With MS1, we obtain for a (100) film of KNa2VSe4 (about 11 Å thick (on the ordered crystal's own axes)) an EA of 4.41 eV.